Simulation summary

C10H6Tl2F4N4 (C2/m) (P = 4 GPa) was studied in rVV10, where its mean atomic volume equals 10.5 Å^3/atom.